Computed values

compound & symmetry & case & functional & remark & net spin moment of the cell [μB] & largest spin moment on one atom [μB] \\
\hline
Sr$_2$TiPbO$_6$ & P2$_1$/c & nitrogen incorporated on the oxygen sublattice (site 2 of 3), 1/24 substitution & Hartree-Fock & - & 1 & 0.837 \\
Al4PAs3 & P-4m2 & Si substituting for P, 1 in 4 & PBEsol & doubtful & 0.174 & 0.038 \\
weissbergite (TlSbS$_2$) & P-1 & arsenic incorporated on the sulfur sublattice (site 4 of 4), 1/16 substitution & PBEsol & doubtful & 0.143 & 0.034 \\
MgC$_2$ & P4$_2$/mnm & gold incorporated on the magnesium sublattice, 12.5% Au doping & PBEsol & doubtful: the moment doesn't fit the electron count, so bands are partly filled on this k-mesh & 0.653 & 0.216 \\